First-principles data

Calculations on a neutral titanium antisite on the sulfur site in hexagonal TiS (space group No. 187) (36-atom cell, Ti-rich) with GGA-PBEsol yield a formation energy of 2.94 eV.